DFT results

| Formula | Symmetry | Functional | Absorption of a small sphere in water (400 to 700 nm) [μm²/μm³] | Absorption of a small sphere in water (700 to 1350 nm) [μm²/μm³] |
|---|---|---|---|---|
| Cu2GeP2SiZr2 | P-4m2, no. 115 | r2SCAN meta-GGA | 12 | 4.8 |
| Ag5AuZn6 | Immm, no. 71 | r2SCAN meta-GGA | 22 | 0.64 |
| Al3NiY | Pnma, no. 62 | r2SCAN meta-GGA | 13 | 5.9 |
| Cu6NiRh | P4/mmm, no. 123 | r2SCAN meta-GGA | 17 | 4.8 |
| lanthanum diarsenide | Cmce, no. 64 | r²SCAN+rVV10 | 19 | 6.3 |
| AlPt6Sc | P4/mmm, no. 123 | r2SCAN meta-GGA | 9.1 | 4.2 |
| F3Nb2O3 | R-3m, no. 166 | r2SCAN meta-GGA | 3.3 | 43 |
| Y2RuGa2 | C2/m | r2SCAN meta-GGA | 20 | 5.5 |
| AsCuS | R-3m, no. 166 | r²SCAN+rVV10 | 14 | 19 |
| AuSb2Sn | Cmmm, no. 65 | r²SCAN+rVV10 | 5.9 | 1.2 |
| Ga2Ni3 | R-3m, no. 166 | r2SCAN meta-GGA | 21 | 6.0 |
| Cu8Rh | I4/mmm, no. 139 | r2SCAN meta-GGA | 19 | 3.8 |
| Mg5Sc4Zr | P4/mmm, no. 123 | r2SCAN meta-GGA | 21 | 6.2 |
| PdSr2Zn2 | C2/m, no. 12 | r2SCAN meta-GGA | 32 | 5.8 |
| Cu2LaMgZn2 | P-3m1, no. 164 | r2SCAN meta-GGA | 21 | 4.1 |
| Y3Co2Sn7 | Cmmm | r2SCAN meta-GGA | 13 | 4.9 |
| In4Ni2Y3 | P-6, no. 174 | r2SCAN meta-GGA | 13 | 4.6 |
| CuP2Sr2 | C2/m, no. 12 | r2SCAN meta-GGA | 9.7 | 1.6 |
| Cu2Ge2Sc | I4/mmm, no. 139 | r2SCAN meta-GGA | 17 | 5.3 |
| CoNbTi | Cmcm, no. 63 | r2SCAN meta-GGA | 11 | 3.5 |
| Cu3Ga5Sr2 | P-4m2, no. 115 | r2SCAN meta-GGA | 16 | 4.4 |
| Ti2MoCu | P4/mmm | r2SCAN meta-GGA | 11 | 5.3 |
| AlCoFeNi | F-43m, no. 216 | r2SCAN meta-GGA | 13 | 8.3 |
| BaScSi | P4/nmm, no. 129 | r2SCAN meta-GGA | 14 | 5.7 |
| CaCu4Sr | Immm, no. 71 | r2SCAN meta-GGA | 24 | 9.0 |
| GaZn | Cmcm, no. 63 | r2SCAN meta-GGA | 4.1 | 1.5 |
| La2Rh2Zn3 | C2/m, no. 12 | r2SCAN meta-GGA | 15 | 5.2 |
| Au4Y3Zn4 | Immm, no. 71 | r2SCAN meta-GGA | 30 | 4.3 |
| Pd4Cu3Sn | P4/mmm | r2SCAN meta-GGA | 23 | 4.7 |
| Y3As2P | P-3m1 | r2SCAN meta-GGA | 12 | 3.9 |
| BIrNi2Zn | P4/mmm, no. 123 | r2SCAN meta-GGA | 19 | 3.7 |
| InTeY3 | P2_1/m, no. 11 | r²SCAN+rVV10 | 21 | 7.5 |